First-principles data

non-crystalline In-Zn oxide of metal composition In:Zn = 5:1, 102 O atoms, defect-free quenched configuration #7 by r2SCAN (remark: such values missed their lab check; a learned potential made the glass) => absolute oxygen-17 quadrupolar coupling C_Q averaged over all oxygen atoms 2.93 MHz, magnitude of the ¹⁷O quadrupole coupling constant C_Q averaged over the 30 atoms with 3 metal nearest neighbors 4.29 MHz, magnitude of the ¹⁷O quadrupole coupling constant C_Q averaged over the 72 atoms with 4 metal nearest neighbors 2.37 MHz
Pt on Ta's site in amorphous Ta39Al14N47, mean over sites by PBEsol on r2SCAN geometries (remark: not checked against measurements; a learned potential made the glass; some hops don't start from their lowest state; some hops differ from the host atom's; sites were chosen for an easy hop of the host's atom) => E_bind to an adjacent Ta vacancy (> 0 for attraction) -0.43 eV, E_a(vacancy hop) − E_a(Ta self-hop), from barrier difference minus vacancy binding 0.05 eV
Cu (Fm-3m), randomly placed Co atoms on Cu sites, 12.0 per 100 lattice sites, begun with parallel moments by PBEsol (remark: from only two cells) => RMS atomic displacement from lattice sites 0.03 Å, largest principal strain against the perfect crystal at equal volume, in any cell, uncertain by up to 2 points 0.2 %
Mo3Si (Pm-3n), B migration by the interstitial mechanism by PBEsol + harmonic transition-state theory on rescaled r2SCAN geometries and vibrations (remark: not checked against measurements; most of the impurity would be trapped at vacancies, so a measured diffusivity would be lower) => log10 diffusivity (m²/s, T = 100 °C) -11.1, log10 diffusivity (m²/s, T = 400 °C) -9.3, log10 diffusivity (m²/s, T = 800 °C) -8.4, effective activation energy of diffusivity, −k_B d(ln D)/d(1/T), at 400 °C 0.30 eV, log10 of the diffusion pre-exponential factor D_0 (m²/s) at 400 °C -7.0